First-principles data

CsRbZrCl6 in F-43m (-1.6% [110] uniaxial strain) was studied in GGA-PBE (remark: doubtful), where its electron band mass equals 2.40 m0.
B-Ta2O5 (under +6.75% shear between [001] and [010]) was studied in r²SCAN (remark: doubtful), where its electron band mass equals 1.14 m0.
Within GGA-PBEsol, LaSbAl2O6 in R3 is found to have an electron band mass of 0.43 m0.
ordered Ti0.5Zr0.5S2 in P3m1 (-1.5% [11-20] uniaxial strain) was studied in WC (remark: doubtful: the gap is so narrow that the bands may be inverted), where its electron band mass equals 0.90 m0.
tetragonal ZrO2 (+3% [110] uniaxial strain) was studied in GGA-PBEsol, where its electron band mass equals 0.73 m0.
Within GGA-PBE, MgCd2ZnO4 in P3m1 (-1.5% biaxial strain in the (11-20) plane) is found to have an electron band mass of 0.12 m0.
Within r²SCAN, ScInO3 in R3c is found to have an electron band mass of 0.40 m0.
Within r²SCAN, TiSi2O6 in C2 (-0.5% biaxial strain in the (100) plane) (remark: doubtful) is found to have an electron band mass of 6.70 m0.
In3Se2S in Cm was studied in PBE+D4, where its electron band mass equals 0.08 m0.
LiOH in P4/nmm (-1% biaxial strain in the (001) plane) was studied in rev-vdW-DF2 (remark: doubtful: the differences between the cells may be largely numerical noise or rounding), where its electron band mass equals 0.69 m0.
Sc2Al3BN6 in Cm was studied in GGA-PBEsol, where its electron band mass equals 1.27 m0.
Experiment gives unstrained InP (F-43m) an electron mass of 0.077 m_e (at Γ). Within r²SCAN, cubic InP in F-43m (+1.2% equibiaxial strain in (001)) is found to have an electron band mass of 0.07 m0.
Within r²SCAN, ordered Mg0.5Zn0.5O in P3m1 is found to have an electron band mass of 0.32 m0.
PbTi2SnO6 in R32 was studied in r²SCAN (remark: doubtful), where its electron band mass equals 0.79 m0.
GaAl6N7 in R3m (+3% biaxial strain in the (0001) plane) was studied in GGA-PBEsol, where its electron band mass equals 0.38 m0.
Within PBE+D3(BJ), Zn4S3O in Cm (+2.4% biaxial strain in the (010) plane, other dimensions held) is found to have an electron band mass of 0.15 m0.
Within r²SCAN, Cd4Sb6ICl in C2 is found to have an electron band mass of 0.27 m0.
Na2BiSbO6 in R3 was studied in PBE+D3(BJ), where its electron band mass equals 0.42 m0.
Hg2Ge2N3Cl3 in R3 was studied in r²SCAN, where its electron band mass equals 0.13 m0.
Within GGA-PBEsol, Cu4InGa3O8 in P-3m1 (+1% equibiaxial strain in (10-10)) is found to have an electron band mass of 0.51 m0.
Within GGA-PBEsol, ordered Ga0.5Al0.5N in P3m1 is found to have an electron band mass of 0.24 m0.
Al2GaAs3 in I-4m2 (+1% equibiaxial strain in (110)) was studied in SCAN, where its electron band mass equals 0.11 m0.
InGaAl2AsP2Sb in Pm (+0.75% shear strain between [001] and [010]) was studied in MS2, where its electron band mass equals 0.18 m0.
MgZn4Se3Te2 in R3m (constrained to the MgCd4Se3Te2 lattice) was studied in GGA-PBEsol (remark: doubtful: the gap is so narrow that the bands may be inverted), where its electron band mass equals 0.06 m0.